First-principles data

compound, symmetry, case, method, result
titanium fluoride (TiF4), #62, self-trapped hole (STH), r2SCAN+rVV10, self-trapping energy 1.95 eV; level energy relative to the VBM (E − E_VBM) 4.68 eV; lattice distortion energy 2.73 eV; hopping activation energy Ea 1.03 eV
F2HNa, #58, "(010) slab, top layer F, then NaH", DFT (r2SCAN), surface energy 0.26 J/m²
vanadium ruthenium arsenide (VRuAs), #216, "(311) slab, top layer Ru, then As and, on the other side, top layer V, then As", DFT (r2SCAN), surface energy γ̄ (mean of top and bottom surfaces) 1.90 J/m²; isotropic part of the mean tensile surface stress 1.4 N/m
silver zinc aluminum fluoride (AgZnAlF6), #163, "V_{F}, in the growth that favours it most", r2SCAN with HSE06 band edges, formation energy with the Fermi level at midgap 2.41 eV
yttrium zirconium oxide (Y4Zr3O12), #2, "(01-1) slab, top layer O, then O, O, O and O, from the bulk band edges", hybrid DFT (HSE06), valence band maximum below the vacuum level 7.19 eV
triclinic La2O9W2, -, "(010) slab, top layer 2 O, then La, from the bulk band edges", hybrid DFT (HSE06), EA 3.11 eV
Ca2O5S, #12, "(100) slab, top layer O, then 2 O, S, O, Ca and Ca, from the bulk band edges", DFT (r2SCAN), valence band maximum below the vacuum level 7.24 eV
Ti9O2N4, P-3c1, "(10-10) surface, ending in 0.5 Ti (out of Ti3O2) over Ti3N2", DFT (r2SCAN), work function Φ 3.24 eV